With harmonic transition-state theory on optB88-vdW//rev-vdW-DF2, we obtain for the reaction H2O2* → 2 OH* on Ir(111) precovered with 1.9 (EtCp) per nm² (1.61 nm² cell) (remark: the same calculation in rev-vdW-DF2 missed its lab check on clean surfaces' barriers; any barrier to entering the layer is left out) a log10 of the reaction probability per collision from the gas (300 °C, if the layer doesn't block it) of 0.0. Calculations on H abstraction from N2H4* forming NH2NH* and H* on Mo(321) functionalized with 1.8 acac per nm² (1.67 nm² cell, acac: acetylacetonate) with harmonic transition-state theory on optB88-vdW//rev-vdW-DF2 (remark: the same calculation in rev-vdW-DF2 missed its lab check on clean surfaces' barriers; the layer has a lower arrangement that the search missed; any barrier to entering the layer is left out) yield a log10 of the reaction probability per collision from the gas (300 °C, if the layer doesn't block it) of 0.0. Calculations on CH3CH2OH(ads) → CH3CH2O(ads) + H(ads) on Ru(0001) at a CH2CHCH2 precoverage of 2.9 nm⁻² (1.02 nm² cell) with harmonic transition-state theory on r2SCAN+rVV10//rev-vdW-DF2 (remark: the same calculation in rev-vdW-DF2 missed its lab check on clean surfaces' barriers; any barrier to entering the layer is left out) yield a log10 of the reaction probability per collision from the gas (300 °C, if the layer doesn't block it) of -0.7. With harmonic transition-state theory on RPBE//rev-vdW-DF2, we obtain for the bond scission of adsorbed Mo(PF3)6 that gives Mo(PF3)5* and PF3* on the Si-terminated (110) surface of Mo3Si a log10 of the reaction probability per collision from the gas (300 °C) of -21.3. With harmonic transition-state theory on optB88-vdW//rev-vdW-DF2, we obtain for the reaction TiCpCl3* → TiCpCl2* + Cl* on Al-terminated γ-TiAl(110) precovered with 3.7 CH3CH(CH2)CH3 per nm² (1.37 nm² cell) (remark: the same calculation in rev-vdW-DF2 missed its lab check on clean surfaces' barriers; the barrier may be too high, as the path starts above the reactants' lowest state; the surface itself rearranges; the layer rearranges into a higher form than its reference, and a lower one may exist; may include a further rebuilding of the surface; may be too fast, as any rise to the separated fragments isn't counted) a log10 of the reaction probability per collision from the gas (300 °C, if the layer doesn't block it) of -4.7. Calculations on the dissociation of adsorbed CH3CH2I into adsorbed C2H5 and I on I-precovered Rh(111) (5.0 I atoms per nm²) (1.01 nm² cell) with harmonic transition-state theory on rev-vdW-DF2 (remark: this method missed its lab check on clean surfaces' barriers; any barrier to entering the layer is left out) yield a log10 of the reaction probability per collision from the gas (300 °C, if the layer doesn't block it) of -4.6. Calculations on Si2Cl6* → SiCl2SiCl3* + Cl* on Ni/Si-terminated NiSi(111) with 1.9 (EtCp) per nm² already adsorbed (1.54 nm² cell) with harmonic transition-state theory on RPBE//rev-vdW-DF2 (remark: the barrier may be too low, as DFT didn't follow the whole path; may be too fast, as any rise to the separated fragments isn't counted) yield a log10 of the reaction probability per collision from the gas (300 °C, if the layer doesn't block it) of -14.1. Calculations on the reaction Cu(P(CH3)3)(acac)* → Cu(acac)* + P(CH3)3* on Al-terminated θ-CuAl2(001) precovered with 5.5 C2H5 per nm² (1.83 nm² cell, acac: acetylacetonate) with harmonic transition-state theory on rev-vdW-DF2 (remark: this method missed its lab check on clean surfaces' barriers; the surface itself rearranges; the layer rearranges into a higher form than its reference, and a lower one may exist; a lower path, on which other bonds change too, may exist; any barrier to entering the layer is left out; may be too fast, as any rise to the separated fragments isn't counted) yield a log10 of the reaction probability per collision from the gas (300 °C, if the layer doesn't block it) of -8.8. With harmonic transition-state theory on optB88-vdW//rev-vdW-DF2, we obtain for the decomposition of surface-bound SiHCl3 to surface-bound SiHCl2 and Cl on Si-terminated CoSi2(111) bearing an Cl precoverage of 9.0 per nm² (1.12 nm² cell) (remark: the same calculation in rev-vdW-DF2 missed its lab check on clean surfaces' barriers; the barrier may be too high, as the path starts above the reactants' lowest state; the saddle has no imaginary mode on a rigid slab; may include a further rebuilding of the surface; the saddle is mainly another motion than the bond's breaking) a log10 of the reaction probability per collision from the gas (300 °C, if the layer doesn't block it) of -33.8. With harmonic transition-state theory on r2SCAN+rVV10//rev-vdW-DF2, we obtain for the elementary step SiH2I2* → SiHI2* + H* on the Si termination of TaSi2(10-12) at 15.7 nm⁻² F precoverage (1.53 nm² cell) (remark: the same calculation in rev-vdW-DF2 missed its lab check on clean surfaces' barriers; the layer has a lower arrangement that the search missed; the surface itself rearranges; the layer rearranges into a lower form than its reference; the search may have missed a lower arrangement of the layer; may include a further rebuilding of the surface) a log10 of the reaction probability per collision from the gas (300 °C, if the layer doesn't block it) of -10.5. Calculations on the reaction Sc(MeCp)3* → Sc(cyclo[C(CH2)CHCHCHCH])(MeCp)2* + H* on Al/Sc-terminated Al3Sc(111) precovered with 2.5 CH3CH(CH2)CH3 per nm² (2.03 nm² cell) with harmonic transition-state theory on r2SCAN+rVV10//rev-vdW-DF2 (remark: the same calculation in rev-vdW-DF2 missed its lab check on clean surfaces' barriers; the surface itself rearranges; the layer rearranges into a higher form than its reference, and a lower one may exist; any barrier to entering the layer is left out; may be too fast, as any rise to the separated fragments isn't counted) yield a log10 of the reaction probability per collision from the gas (300 °C, if the layer doesn't block it) of -4.2. With harmonic transition-state theory on r2SCAN+rVV10//rev-vdW-DF2, we obtain for the dissociation of adsorbed Al(CH3)2Cl into adsorbed Al(CH3)Cl and CH3 on mixed Al/Co-terminated CoAl(110) precovered with 14.3 aluminum atoms per nm² (0.91 nm² cell) (remark: the same calculation in rev-vdW-DF2 missed its lab check on clean surfaces' barriers; the slab's lower magnetic state isn't used; may be too fast, as any rise to the separated fragments isn't counted) a log10 of the reaction probability per collision from the gas (300 °C) of 0.0. Calculations on the reaction Ru(tmm)(CO)3* → Ru(CO)3* + tmm* on Al-terminated RuAl(100) precovered with 14.9 Al per nm² (1.61 nm² cell, tmm: trimethylenemethane) with harmonic transition-state theory on optB88-vdW//rev-vdW-DF2 (remark: the same calculation in rev-vdW-DF2 missed its lab check on clean surfaces' barriers; the barrier may be far too high, as the path may not begin at the reactant's lowest pose; the surface itself rearranges; the layer is metastable; the path may rise further; only an estimate, as no saddle converged; may be too fast, as any rise to the separated fragments isn't counted) yield a log10 of the reaction probability per collision from the gas (300 °C) of 0.0. With harmonic transition-state theory on RPBE//rev-vdW-DF2, we obtain for the SiH2Cl2* → SiHCl2* + H* step on a CoSi(100) slab with Co/Si termination and 2.6 acac per nm² already adsorbed (1.56 nm² cell, acac: acetylacetonate) (remark: any barrier to entering the layer is left out) a log10 of the reaction probability per collision from the gas (300 °C, if the layer doesn't block it) of -15.5. Calculations on the reaction SiHCl3* → SiCl3* + H* on Si-terminated PtSi(011) (axes b < a < c) precovered with 17.7 Pt per nm² (1.58 nm² cell) with harmonic transition-state theory on r2SCAN+rVV10//rev-vdW-DF2 (remark: the same calculation in rev-vdW-DF2 missed its lab check on clean surfaces' barriers; the saddle is mainly another motion than the bond's breaking; may be too fast, as any rise to the separated fragments isn't counted) yield a log10 of the reaction probability per collision from the gas (300 °C) of 0.0. With harmonic transition-state theory on r2SCAN+rVV10//rev-vdW-DF2, we obtain for the reaction Al(C2H5)3* → Al(C2H5)2* + C2H5* on Al-terminated Al3Ti(110) precovered with 5.0 C2H5 per nm² (1.4 nm² cell) (remark: the same calculation in rev-vdW-DF2 missed its lab check on clean surfaces' barriers; the layer rearranges into a higher form than its reference, and a lower one may exist; may be too fast, as any rise to the separated fragments isn't counted; further bonds break past the saddle) a log10 of the reaction probability per collision from the gas (300 °C, if the layer doesn't block it) of -12.3.